When the reaction in which BF inserts into the bond between H₃Si and OH is calculated with r2SCAN (PySCF), the barrier to insertion is 12.30 kJ mol⁻¹.
When As for Si in plane 1 (site 1, with 4 Si as neighbours) at a contact of amorphous Ti0.33Si0.67 on Si, sample 3 is calculated with DFT-r2SCAN, the volume change on adding the dopant is 1.48 Å3, the residual energy after dopant removal is 0.00072 eV and the unsigned residual change in volume following dopant removal is 0.10 Å3.
We ran LDA (CP2K, unrelaxed, basis: double-ζ polarised, mesh ang: 28, transmission mesh ang: 130) on a clean Σ9(114) boundary in molybdenum and found that its RA product is 0.877 fΩ m².
When the Σ27(115) GB in Cu is calculated with DFT-r2SCAN, the grain boundary excess energy is 0.805 J/m2, the GB expansion eGB is 0.174 Å and the RA product is 0.082 fΩ m².